PET-MAD-S 1.6 (machine-learned potential) predicts that GeSc2SeTe3 in #44 has a V/N of 28.6 Å^3/atom.